{"formula": "Nd2CuO4", "sg": "I4/mmm", "xc": "DFT (PBEsol)", "energy of formation [eV/atom]": -2.71}